DFT results

Task: estimate the DFT-LDA result for Cs<sub>3</sub>Sr (space group Pm-3m, #221).
Answer: stiffness matrix element C44 3.57 GPa and Poisson's ratio (Voigt–Reuss–Hill average) 0.285

Task: estimate the DFT (PBE) result for hcp scandium.
Answer: lowest Γ-point phonon frequency excluding acoustic modes (imaginary reported as negative) 134.0 cm^-1

Task: estimate the DFT (PBE) result for Nb<sub>4</sub>CN<sub>3</sub> (space group Pm-3m, #221).
Answer: bulk modulus 308 GPa

Task: estimate the DFT (PBEsol) result for YScGaN3 (space group Imm2) (-1.5% biaxial strain in the (001) plane).
Answer: hole effective mass (harmonic mean over directions) 0.460 m0, E<sub>strained</sub> − E<sub>unstrained</sub> 7.055 meV/atom and mean in-plane stress (negative in compression) -6.336 GPa

Q: What does PBE+D3(BJ) give for K<sub>3</sub>Sb (potassium antimonide) (space group P6<sub>3</sub>/mmc, #194) (remark: doubtful)?
A: The hole effective mass (harmonic mean over directions) is 1.338 m0.

Task: estimate the DFT (PBE) result for SiGe<sub>2</sub>N<sub>4</sub> (space group P2<sub>1</sub>/m, #11) (shear strain of +1.5% between the [001] and [010] directions).
Answer: calculated E<sub>g</sub>^dir 2.721 eV

Q: What does r2SCAN meta-GGA give for LaBi<sub>3</sub>O<sub>8</sub> (space group Cm, #8) ((100) in-plane biaxial strain of +4.5%, no out-of-plane cell relaxation)?
A: The mean in-plane stress (negative in compression) is 7.675 GPa.

Task: estimate the optB88-vdW result for Ge<sub>2</sub>C<sub>3</sub> (space group R3m, #160) (biaxially strained by -1% in the (0001) plane).
Answer: density of states within about 0.2 eV of the Fermi energy 0.151 states/eV per atom

Q: What does WC give for CrMoN<sub>2</sub> (space group P-3m1, #164) (biaxially strained by -1.2% in the (0001) plane) (remark: doubtful)?
A: The density of states within about 0.2 eV of the Fermi energy is 0.665 states/eV per atom and the average band velocity magnitude at E<sub>F</sub> is 4.515 10⁵ m/s.

Task: estimate the DFT (PBE) result for CoNi<sub>3</sub>Sn<sub>4</sub> (space group R3, #146).
Answer: stiffness matrix element C33 106.8 GPa and stiffness matrix element C44 11.30 GPa

Q: What does PET-OMAD-S (machine-learned potential) give for Nb<sub>3</sub>AsP<sub>2</sub> (space group Cm, #8) (Cm ordering, 25% unlike pairs)?
A: The energy relative to the Cm ordering with 42% unlike pairs is -4.008 meV/atom.

Task: estimate the r2SCAN meta-GGA result for LiBe<sub>2</sub>Ge<sub>2</sub> (space group P4/nmm, #129).
Answer: E<sub>form</sub> -0.01 eV atom⁻¹

Q: What does PBE0 give for SnSi7 (space group P-43m) (-0.5% biaxial strain in the (001) plane)?
A: The calculated E<sub>g</sub>^dir is 1.507 eV.

Q: What does DFT (PBEsol) give for Mo (molybdenum)?
A: The stiffness matrix element C44 is 106.1 GPa, the Poisson's ratio (Voigt–Reuss–Hill average) is 0.305, the longitudinal sound speed in the polycrystalline material is 6.558 km s⁻¹, the speed of sound (shear waves, polycrystal) is 3.471 km s⁻¹ and the θ<sub>D</sub> from the mean sound velocity is 465.2 K.
In the lab, it shows a C44 of 108.9 GPa (bcc, single crystal, listed beside 0 K calculations), a Poisson's ratio of 0.307, a longitudinal speed of sound of 6250 m/s (bcc), a transverse speed of sound of 3.4 km/s (293 K) and a Debye temperature of 450 K (bcc).

Q: What does r2SCAN meta-GGA give for W3MoO12 (space group Cm) (+2.4% uniaxial strain along [100], other dimensions held) (remark: doubtful)?
A: The hole effective mass (harmonic mean over directions) is 1.776 m0 and the E<sub>strained</sub> − E<sub>unstrained</sub> is 5.551 meV/atom.

Q: What does PW91 give for Pb<sub>5</sub>S<sub>2</sub>Se<sub>2</sub>Te (space group R-3m, #166) (remark: doubtful)?
A: The effective mass of electrons is 0.13 m0.

Q: What does DFT-LDA give for InLi<sub>3</sub>O<sub>2</sub> (space group Cmme, #67) (remark: doubtful: it relaxed to a cell whose proportions differ from the given one's by over 8%)?
A: The E<sub>form</sub> is -1.40 eV atom⁻¹.

Q: What does DFT (PBEsol) give for YGaN<sub>2</sub> (space group P3m1, #156)?
A: The hole effective mass (harmonic mean over directions) is 0.464 m0.

Q: What does DFT (PBE) give for PbGeSeTe (space group R3m, #160) (remark: doubtful: it includes the strain energy of another functional's geometry)?
A: The E<sub>form</sub> is -0.29 eV atom⁻¹.

Task: estimate the DFT (PBEsol) result for In<sub>6</sub>As<sub>5</sub>Sb (space group P3m1, #156) (biaxially strained by -4.5% in the (11-20) plane).
Answer: lattice parameter a 4.255 Å, c-axis length 20.41 Å, density ρ 5.912 g/cc, nearest-neighbor distance averaged over all atoms 2.590 Å, smallest first-neighbour distance of antimony 2.704 Å and distance from Sb to its farthest first-shell neighbor 2.746 Å

Task: estimate the DFT (PBE) result for WCrO<sub>6</sub> (space group Fm-3m, #225) (in the unit cell of WMoO<sub>6</sub>).
Answer: max. atomic spin moment m<sub>s</sub> 0.154 μB

Q: What does PET-OMAD-S (machine-learned potential) give for GaIn<sub>2</sub>BN<sub>4</sub> (space group Cm, #8)?
A: The average volume per atom is 11.9 Å³ per atom.

Q: What does r2SCAN meta-GGA give for Ba4Ti3O10 (space group Cmce) (at 9 GPa)?
A: The lattice parameter a is 5.566 Å, the length of lattice vector b is 5.566 Å, the c-axis length is 28.75 Å, the density ρ is 6.359 g/cc, the nearest-neighbor distance averaged over all atoms is 2.133 Å and the smallest first-neighbour distance of barium is 2.642 Å.

Q: What does DFT (PBEsol) give for NbW<sub>4</sub> (space group Fmmm, #69)?
A: The lattice parameter a is 3.168 Å, the length of lattice vector b is 4.485 Å, the c-axis length is 22.53 Å, the density ρ is 17.19 g/cc, the nearest-neighbor distance averaged over all atoms is 2.727 Å and the smallest first-neighbour distance of niobium is 2.746 Å.

Q: What does r2SCAN meta-GGA give for TaMoCo<sub>6</sub> (space group P4/mmm, #123)?
A: The calculated bandgap is 0.00 eV.

Q: What does DFT (PBE) give for InAlSb<sub>2</sub> (space group Cm, #8)?
A: The density of states within about 0.2 eV of the Fermi energy is 0.439 states/eV per atom.

Task: estimate the PBEsol+D3(BJ) result for Ga<sub>6</sub>P<sub>4</sub>SbAs (space group Cm, #8).
Answer: hole effective mass (harmonic mean over directions) 0.150 m0

Task: estimate the DFT (PBEsol) result for CoZn (space group P-6m2, #187) (biaxially strained by +1.5% in the (0001) plane).
Answer: lowest Γ-point phonon frequency excluding acoustic modes (imaginary reported as negative) 137.1 cm^-1

Task: estimate the PET-OMAD-S (machine-learned potential) result for Ga<sub>2</sub>BP<sub>3</sub> (space group Cc, #9).
Answer: bulk modulus 100 GPa

Task: estimate the PBE0@PBE result for calcite-type zinc carbonate.
Answer: calculated bandgap 6.45 eV

Task: estimate the r2SCAN meta-GGA result for PdCu<sub>7</sub>In<sub>4</sub> (space group P-3m1, #164).
Answer: density of states within about 0.4 eV of the Fermi energy 0.222 states/eV per atom

Task: estimate the DFT (PBEsol) result for Co<sub>3</sub>PdFe<sub>2</sub> (space group P3m1, #156).
Answer: density ρ 9.437 g/cc, nearest-neighbor distance averaged over all atoms 2.452 Å, lattice parameter a 2.571 Å, c-axis length 12.14 Å and ⟨d<sub>NN</sub>⟩ (Fe site, 12-fold coordination) 2.519 Å